## reduced-density amorphous InGaZnO4 (ρ = 4.75 g cm⁻³), O atom (bonded to 1 Ga and 2 Zn; 3.80 Å from the defect) at interstitial H (charge -1; as H on metal; nearest metals Ga at 1.6 Å, In at 2.3 Å, Zn at 2.7 Å, Ga at 3.0 Å and Ga at 3.0 Å)
r2SCAN results
remark: such values missed their lab check; a learned potential made the glass; usually not the lowest form at this charge; includes a lasting rearrangement of the glass
quadrupole coupling C_Q of ¹⁷O: 5.40 MHz
field-gradient asymmetry η: 0.48